Calculated properties

Fe2Pt3Ni3 in I4122, neutral Ni vacancy (next to 4 Fe, 4 Ni and 4 Pt), 32-atom cell
functional: r2SCAN
N(E) within ~0.4 eV of E_F: 0.583 states/eV per atom
spin polarization P close to the Fermi level: -50.43 %
total spin moment per cell: 40.28 μ_B
maximum spin magnetic moment on a single atom: 3.448 μ_B

V3C2Si in P63/mmc, Al substituting for Si, 1 in 8
functional: mBEEF
N(E) within ~0.4 eV of E_F: 0.635 states/eV per atom

monoclinic Pt₅NiGe₃ in Cm, No. 8, neutral germanium vacancy (next to 2 Ni and 7 Pt), 27-atom cell
functional: HSE06
N(E) within ~0.4 eV of E_F: 0.363 states/eV per atom

tetragonal YTiPt₆ in P4/mmm, No. 123, neutral titanium vacancy, 32-atom cell
functional: MS-B86bl
N(E) within ~0.4 eV of E_F: 0.624 states/eV per atom

orthorhombic Pt₇Cu₅ in Pmm2, No. 25, cobalt-on-platinum substitution (site 5 of 5), 14.3% Co
functional: PBEsol
N(E) within ~0.4 eV of E_F: 0.809 states/eV per atom
spin polarization P close to the Fermi level: -26.48 %
total spin moment per cell: 2.404 μ_B
maximum spin magnetic moment on a single atom: 1.873 μ_B

cubic Sc₂AgGa in Fm3̄m, No. 225
functional: r2SCAN+rVV10
N(E) within ~0.4 eV of E_F: 0.694 states/eV per atom

tetragonal Ta₆PdRhPt₄ in I4/mmm, No. 139
functional: PBEsol
N(E) within ~0.4 eV of E_F: 0.622 states/eV per atom
G_VRH: 117.7 GPa
E_Hill: 307.4 GPa
max. Γ phonon freq. (computed cell): 221.8 1/cm
energy of mixing ΔE_mix (reference states: Ta₃RhPt₂ and Ta₃PdPt₂, both in space group P4/mmm): -0.831 meV/atom
polycrystalline Poisson's ratio ν (Hill average): 0.305

trigonal Au₂Ag₇ in P3̄1m, No. 162, nickel-on-gold substitution, 25% Ni
functional: vdW-DF
N(E) within ~0.4 eV of E_F: 0.363 states/eV per atom

Cu3Au-type VIr₃, lithium-on-vanadium substitution, 1 in 8
functional: PBEsol
N(E) within ~0.4 eV of E_F: 0.647 states/eV per atom

hexagonal BaAu₃Ga₂ in P6/mmm, No. 191, neutral barium vacancy, 36-atom cell
functional: HSE06
N(E) within ~0.4 eV of E_F: 0.371 states/eV per atom

A15 V3Pd in Pm-3n, Pt substituting for V, 1 in 24
functional: r2SCAN
N(E) within ~0.4 eV of E_F: 1.184 states/eV per atom

tetragonal YHfZn₂ in P4/mmm, No. 123, mercury-on-zinc substitution, 1 in 16
functional: GAM
N(E) within ~0.4 eV of E_F: 0.690 states/eV per atom

monoclinic PtNb₂S₄Se₂ in C2/m, No. 12
functional: rVV10
N(E) within ~0.4 eV of E_F: 0.184 states/eV per atom
G_VRH: 22.06 GPa
E_Hill: 56.77 GPa
polycrystalline Poisson's ratio ν (Hill average): 0.287

monoclinic NiPdPt₆Ge₄ in Pm, No. 6
functional: r2SCAN+rVV10
N(E) within ~0.4 eV of E_F: 0.246 states/eV per atom

tetragonal CaScSe₂ in P4/nmm, No. 129, neutral selenium vacancy (next to 5 Ca and 1 Sc), 32-atom cell
functional: rMS-RPBEl
N(E) within ~0.4 eV of E_F: 0.394 states/eV per atom

tetragonal BaZnIn₆ in P4/mmm, No. 123
functional: r2SCAN-L
N(E) within ~0.4 eV of E_F: 0.311 states/eV per atom